Computed values

Calculations on AuSb in P21/m with PBEsol yield a mean bond length between the Sb site and its 7 nearest neighbours of 2.986 Å.
Calculations on CaFeSb2 in P4/nmm (at 2 GPa) with r²SCAN yield a DOS near EF (about ±0.2 eV) of 0.431 states/eV per atom and a maximum spin magnetic moment on a single atom of 2.851 μB.
Calculations on C12H11Cl3CoN6 in P-1 (at 0.5 GPa) with OFR2 yield a maximum spin magnetic moment on a single atom of 2.469 μB.
Calculations on W3MoCu2Al10 in P4/mmm with TM (remark: doubtful: the average over energy may be far from the value at the Fermi level itself, and can even change the other way) yield a DOS near EF (about ±0.4 eV) of 0.160 states/eV per atom.